Calculations on a neutral Zn-on-Si antisite (site 1 of 3) in La2Rh3ZnSi4 (P-4m2) (40-atom cell) with HSE06 yield a density of states within about 0.4 eV of the Fermi level of 0.507 states/eV per atom.

With PBEsol, we obtain for a tin atom occupying a gallium lattice site in BaMgGa (P4/nmm, No. 129) (1 in 8) a density of states within about 0.4 eV of the Fermi level of 0.703 states/eV per atom.

With SCAN+rVV10, we obtain for the (10-10) surface of CeAgPb (P63mc) (4.2 Å film) a density of states within about 0.2 eV of the Fermi level of 0.954 states/eV per atom, a spin polarisation near the Fermi level of 10.08 % and a largest spin moment on one atom of 1.189 μB.

Calculations on a neutral tellurium vacancy defect (site 3 of 3) in Mo₂Re₂S₅Te₃ (Pm, No. 6) (48-atom cell) with rVV10 yield a density of states within about 0.4 eV of the Fermi level of 0.441 states/eV per atom.

Calculations on a tin atom occupying an indium lattice site (next to 3 P and 1 Sb) in In₂GaP₂Sb (Cm, No. 8) (1 in 12) with N12 (remark: doubtful) yield a substitution energy of 0.82 eV.

Calculations on F substituting for O (site 3 of 3) in Hf3VO8 (C2/m) (1 in 32) with r2SCAN yield a net spin moment of the cell of 5 μB and a largest spin moment on one atom of 1.262 μB.

Calculations on Ag₂Zn₃Ga₂(100) surface (C2/m, No. 12) (17.3 Å film) with r2SCAN yield a surface energy of 0.96 J/m².

With r2SCAN, we obtain for Hf₂AlB₆(101̄0) surface (P6/mmm, No. 191) (13.9 Å film) a density of states within about 0.2 eV of the Fermi level of 0.272 states/eV per atom.

Calculations on a neutral Se interstitial in HfTiSe3Te (P21/m) (24-atom cell, from the pure elements) with PET-OMat-S (machine-learned potential) (remark: doubtful: it includes the strain energy of another functional's geometry) yield a defect formation energy of 1.49 eV.

Calculations on Sn substituting for Bi in SrBiNO5 (P1) (1 in 4) with r²SCAN+D3(BJ)-ATM yield a substitution energy of 0.26 eV.

In experiments on undoped SrTiO3 (Pm-3m), the band gap is 3.2 eV (bulk). Calculations on a gold atom occupying a titanium lattice site in cubic STO (25% Au) with HSE06 (remark: doubtful: the cell's symmetry or starting geometry may have kept it from a lower structure) yield a computed widest gap near the Fermi level of 1.579 eV and a computed gap between filled and empty levels of 0.000 eV.

Calculations on a neutral Se vacancy (next to 1 Cd, 1 Mg and 2 Zn) in MgCd2ZnSe4 (Pm) (32-atom cell, from the pure elements) with PBEsol yield a defect formation energy of 3.23 eV.